Computed values

gas-phase dissociative ionization e⁻ + RhCp(CO)(thf) → RhCp(CO)⁺ + THF + 2 e⁻, thf: tetrahydrofuran by B2GP-PLYP-D3(BJ)//ωB97X-D3(BJ) (remark: not checked against measurements) → thermodynamic energy threshold E<sub>thr</sub> at 0 K 7.99 eV
hydroxylated β-Ga<sub>2</sub>O<sub>3</sub>(010) surface (5.8 terminal OH nm⁻², 5.8 bridging OH nm⁻²), reaction O-H* + Ga(tBu)3 → O-Ga(tBu)2* + isobutane (first ligand exchange), 1.37 nm² surface cell by r2SCAN+rVV10 (remark: not checked against measurements) → adsorption energy before reaction (negative if bound) -1.20 eV, energy of reaction between isolated reactants and isolated products -2.23 eV, energy of reaction from isolated reactants to isolated products, at the best site identified -2.47 eV, reaction energy to the adsorbed product state, referenced to the separated reactants, before desorption -2.57 eV, desorption energy of the gaseous product 0.34 eV
the reaction Co(acac)2* → Co(CH3C(O)CHC(CH2)O)(acac)* + H* on Si-terminated CoSi2(111) precovered with 8.1 H per nm², 1.49 nm² cell, acac: acetylacetonate by harmonic transition-state theory on r2SCAN+rVV10//rev-vdW-DF2 (remark: the same calculation in rev-vdW-DF2 missed its lab check on clean surfaces' barriers; the layer has a lower arrangement that the search missed; may be too fast, as any rise to the separated fragments isn't counted; may be bound too weakly, as this method favours another spin) → base-10 logarithm of the forward reaction rate constant in s⁻¹ at 200 °C 8.5, base-10 logarithm of the forward reaction rate constant in s⁻¹ at 300 °C 9.5, base-10 logarithm of the forward reaction rate constant in s⁻¹ at 400 °C 10.2, log10 of the reactive sticking coefficient at 300 °C, neglecting site blocking by the layer 0.0
HfZrO4 [Pc], La on Hf's site next to a vacancy of O, polar orthorhombic phase, Hf and Zr in alternate (001) planes, charge -1, on the O site with 2 Hf at 2.04 to 2.13 Å and 1 Zr at 2.17 Å by r2SCAN (remark: the vacancy's electrons may be shared out unevenly) → ⟨q<sub>Bader</sub>⟩ over 2 O atoms at 3.0 Å from the defect centre -1.34 e, Bader charge on a single O atom at 3.1 Å from the defect centre -1.34 e, Bader charge on a single O atom at 3.3 Å from the defect centre -1.36 e, ⟨q<sub>Bader</sub>⟩ over 3 O atoms at 3.4 Å from the defect centre -1.34 e, Bader charge on a single Zr atom at 3.4 Å from the defect centre 2.63 e, Bader charge on a single O atom at 3.7 Å from the defect centre -1.36 e